First-principles data

## NiAl (space group Pm-3m), isolated [100] nanowire with a diameter of 0.56 nm, made, Al3Ni3 per period, 6 atoms in total
RPBE on rescaled r²SCAN geometries results
remark: functionals differ widely on its moments; its moments gain little, and may vanish with more k-points
density of states at the Fermi level: 0.918 states/(eV atom)

## Ru (space group P63/mmc), free-standing 1.17 nm thick (10-10) film, 10 atomic layers, both faces Ru-terminated and cut 0.78 Å above the next layer
RPBE on rescaled r²SCAN geometries results
remark: functionals differ widely on its moments
density of states at the Fermi level: 1.20 states/(eV atom)

## CoSi2 (space group Fm-3m), free-standing 1.23 nm thick (111) film, 12 atomic layers, both faces Si-terminated and cut 0.77 Å above the next Co layer, with 8.2 N atoms/nm² adsorbed in an ordered layer on the top face
RPBE on rescaled r²SCAN geometries results
density of states at the Fermi energy per conductor atom: 0.501 states/(eV atom)

## TiC (space group Fm-3m), random substitution of carbon by hydrogen, C-site fraction 24%, overall site fraction 12.0/100
r²SCAN on PBEsol geometries results
density of states at the Fermi level: 0.33 states/(eV atom)

## CuAl2 (space group I4/mcm), freestanding 0.99-nm-thick (110)-oriented thin film, 9-layer slab, Al-terminated on both sides, outermost Al–Al interlayer spacing 1.35 Å before relaxation, ordered H adlayer on the top surface at 4.9 atoms/nm²
r2SCAN meta-GGA results
density of states at the Fermi energy per conductor atom: 0.366 states/(eV atom)

## IrAl (space group Pm-3m), free-standing 0.21 nm thick (110) film, 1 atomic layer
PBEsol on rescaled r²SCAN geometries results
density of states at the Fermi level: 1.21 states/(eV atom)

## Rh (space group Fm-3m), freestanding 2.29-nm-thick (110)-oriented thin film, 17 monolayers
RPBE on rescaled r²SCAN geometries results
remark: functionals differ widely on its moments
density of states at the Fermi level: 1.58 states/(eV atom)

## W (space group Im-3m), isolated [111] nanowire with a diameter of 0.94 nm, made, 12-atom repeat unit
PBEsol + non-self-consistent spin-orbit coupling on rescaled r²SCAN geometries results
density of states at the Fermi level: 1.06 states/(eV atom)

## structurally amorphous W48Si12N40, quenched from the melt
LDA on PBEsol geometries results
remark: a learned potential made the glass
N(EF): 0.40 states/(eV atom)

## ZrN (space group Fm-3m), randomly placed C atoms on N sites, 12.0 per 100 lattice sites, or 24% of the N sites
r²SCAN on PBEsol geometries results
density of states at the Fermi level: 0.28 states/(eV atom)

## Mo (space group Im-3m), freestanding 0.46-nm-thick (111)-oriented thin film, 5 monolayers
PBEsol + non-self-consistent spin-orbit coupling on rescaled r²SCAN geometries results
density of states at the Fermi level: 0.716 states/(eV atom)

## Mo3Al (space group Pm-3n), free-standing 0.19 nm thick (100) film, 1 atomic layer, both faces Al/Mo-terminated
PBEsol on rescaled r²SCAN geometries results
remark: functionals differ widely on its moments
density of states at the Fermi level: 1.69 states/(eV atom)